{"compound": "α-cristobalite SiO2(101) with a surface NH2 density of 4.9 nm⁻²", "system": "reaction N-H* + SiH3(NiPr2) → N-SiH3* + HNiPr2 (first ligand exchange), cell area 1.63 nm²", "method": "r2SCAN+rVV10", "remark": "this method missed its lab check on barriers; the surface is metastable, as it has a lower form", "intrinsic activation energy (adsorbed state to transition state) [eV]": 1.29, "saddle-point energy relative to the reactant asymptote [eV]": 0.63, "transition-state energy relative to the adsorbed products [eV]": 1.21, "overall ΔE‡ including the desorption step (greatest rise from any state to any that follows it) [eV]": 1.29}